Computed values

r2SCAN run on Ca2MgAu4Si3 (space group P-4m2) finished: Ca 3d contribution to N(EF) in states per eV per Ca atom = 0.44, Au 5d contribution to N(EF) in states per eV per Au atom = 0.11, Si 3p contribution to N(EF) in states per eV per Si atom = 0.48
r2SCAN+rVV10 run on SrSn4Se8 (space group R-3m) finished: Sr 4d contribution to N(EF) in states per eV per Sr atom = 0.31, Sn 5s contribution to N(EF) in states per eV per Sn atom = 0.43, Sn 5p contribution to N(EF) in states per eV per Sn atom = 0.021, Se 4p contribution to N(EF) in states per eV per Se atom = 0.36
r2SCAN run on InAgZr (space group P6̄m2) finished: Zr 4d contribution to N(EF) in states per eV per Zr atom = 0.68, Ag 4d contribution to N(EF) in states per eV per Ag atom = 0.040, In 5s contribution to N(EF) in states per eV per In atom = 0.003, In 5p contribution to N(EF) in states per eV per In atom = 0.085
r2SCAN+rVV10 run on SnAu₂Te₃ (space group Imm2) finished: Au 5d contribution to N(EF) in states per eV per Au atom = 0.097, Sn 5s contribution to N(EF) in states per eV per Sn atom = 0.066, Sn 5p contribution to N(EF) in states per eV per Sn atom = 0.090, Te 5s contribution to N(EF) in states per eV per Te atom = 0.009, Te 5p contribution to N(EF) in states per eV per Te atom = 0.22